LDA predicts that InGaAl2Sb4 (space group P-42m) has a frequency of the lowest Γ-point optical mode (negative values denote imaginary frequencies) of 44.63 cm⁻¹. Measurements on unstrained SnTe (rock salt, Fm-3m) find a zone-centre TO phonon of 3.2 meV, or 25.8 cm⁻¹ (4 K). PET-MAD-S 1.6 (machine-learned potential) predicts that cubic tin(II) telluride (-2.25% uniaxial strain along [001], other dimensions held) (remark: without LO-TO splitting) has a highest Γ-point phonon frequency of 46 cm⁻¹. r²SCAN gives Na₃Li₃TePo₂ (space group Imm2) a static dielectric constant ε0 of 8.6. r²SCAN gives NaScBi₂O₆ (space group R3) (-1.5% biaxial strain in the (0001) plane) (remark: doubtful) an orientationally averaged electronic relative permittivity εr,∞ of 5.692 and a polarization-averaged long-wavelength refractive index of 2.386. HSEsol predicts that BaSr₃Mg₄ (space group Im3̄m) has an atomic volume of 37.3 Å^3/atom. PBEsol gives Li₂Pb₂S₃ (space group C2/m) (remark: doubtful) a static dielectric constant ε0 of 37.8. r²SCAN gives Mg₃CdZn₂Se₆ (space group P1) an orientationally averaged electronic relative permittivity εr,∞ of 5.197 and a polarization-averaged long-wavelength refractive index of 2.280. HSE06 predicts that Ba₂Rh₂Si₃Ge₃ (space group C2) (-0.75% uniaxial strain along [001]) has an atomic volume of 20.0 Å^3/atom. PBEsol predicts that AgCuGa2 (space group Pmm2) has a bulk modulus of 100 GPa. LDA gives wurtzite InN (space group P63mc) (-4.5% biaxial strain in the (10-10) plane) an elastic strain energy of 45.37 meV atom⁻¹ and an avg. in-plane stress (+ = tension) of -10.53 GPa. HSE06 predicts that TaTi₃Mo₄ (space group Pmmm) has a near-Fermi-level density of states (DOS, window half-width ≈ 0.2 eV) of 1.207 states/eV per atom. r2SCAN+rVV10+SOC predicts that LaIr2B2N (space group I4/mmm) has an atomic volume of 12.7 Å^3/atom. r²SCAN predicts that BaCa2PAs (space group P4mm) has an atomic volume of 36.3 Å^3/atom. PBEsol+DMFT gives L12 TiPd3 (space group Pm-3m) a long-time d-shell moment in the paramagnet (maximum over sites) of 0.206 μ_B, a largest instantaneous d-shell magnetic moment of 1.603 μ_B and a mass enhancement m*/m of 1.225. HSE06 gives TiTe₄ (space group P4/mcc) (remark: doubtful: it includes the strain energy of another functional's geometry) a heat of formation of -0.48 eV atom⁻¹. PBEsol gives CsRbLi₂Zn₂O₄ (space group C222) (+1% uniaxial strain along [001]) (remark: without LO-TO splitting) a highest Γ-point phonon frequency of 541 cm⁻¹. r2SCAN+D3(BJ)-ATM gives Ba₂LaNbO₆ (space group I4/m) an orientationally averaged electronic relative permittivity εr,∞ of 4.496, a polarization-averaged long-wavelength refractive index of 2.120 and a birefringence Δn (ne − no) of 0.034. MS1 gives LaYTl₂S₄ (space group P2/m) an atomic volume of 28.1 Å^3/atom. r²SCAN predicts that YAlCO (space group R3̄m) has a hole conductivity effective mass (directional harmonic mean) of 0.408 m₀. optB88-vdW gives CuCl3 (space group C2/m) a net magnetization of 0.00 μ_B/atom. AM05 gives Ba₃CaMg₂ (space group P4/mmm) a heat of formation of -0.02 eV atom⁻¹. r2SCAN+SOC gives ZrSi₃CGe₃ (space group R3m) an atomic volume of 19.9 Å^3/atom. r2SCAN+D3(BJ)-ATM gives CsSrCO₃F (space group P6̄m2) a heat of formation of -2.64 eV atom⁻¹. SevenNet-0 (machine-learned potential) gives KLiB₂O₄ (space group I4̄) (remark: doubtful: the cell and its end members may not have kept one structure) a formation energy referenced to the I4̄2d phases of KBO₂ and LiBO₂ of 143.9 meV atom⁻¹.